Task: estimate the DFT-r2SCAN result for monoclinic ordered W0.5Mo0.5HfS2.5Se1.5 (Pm).
Answer: density of states within about 0.4 eV of the Fermi energy 0.465 states/eV per atom